DFT results

We ran DFT-HSE06 on tetragonal FeBiO₄ (110) [I4₁md] (7.3 Å film) and found that its theoretical band gap is 0.00 eV.

We ran DFT-HSE06 on the point defect Zn(Pd) (next to 10 Pd and 2 V) in tetragonal VPd₈ [I4/mmm] (1 in 24) and found that its substitution energy is -1.47 eV.

We ran DFT-HSE06 on tetragonal Mg₂Rh₂Si (100) [P4/mbm] (9.1 Å film) and found that its density of states within about 0.2 eV of the Fermi level is 0.431 states/eV per atom.

We ran MACE-MPA-0 (machine-learned potential) on the point defect P(Se) (site 5 of 5) in trigonal Mg₃Cd₃Se₅Te [P3m1] (1 in 20) and found that its substitution energy is 1.94 eV.